ordered Hg0.5Zn0.5Te(110) (space group I-42d) (13.4 Å thick) was studied in HSE12s, where its computed band gap equals 1.7 eV.
Within SOGGA, CoLaGe2 (space group Cmcm) is found to have a computed band gap of 0.0 eV.
Within HSE06, ordered Cd0.6Zn0.4S0.4Te0.6(11-20) (space group R3m) (6.4 Å thick) is found to have a computed band gap of 2.5 eV.
A slab cut parallel to the (010) plane of Ni5Ti (with a thickness of about 10 Å) was studied in WC, where its computed band gap equals 0.0 eV.
Within HSE06+D3, a sheet of CaHI (space group P4/nmm) (3 layers) (remark: doubtful: the cell may not be fully relaxed) is found to have a computed band gap of 4.4 eV.
Within r2SCAN+SOC, BiPdCa(100) (space group Pnma) (14.8 Å thick) is found to have a computed band gap of 0.0 eV.
Within rev-vdW-DF2, ordered InGaTe0.5S2.5 (space group Cm) is found to have a computed band gap of 0.8 eV.
Within r2SCAN+SOC, Ta2Ti3C4(001) (space group C2/m) (13.0 Å thick) is found to have a computed band gap of 0.0 eV.